First-principles data

tetragonal Rh$_2$AgSe$_4$ [I4$_1$/amd, #141], Cl on the Se site, site fraction 1/16 by r2SCAN meta-GGA -> substitution energy E$_{sub}$ -0.48 eV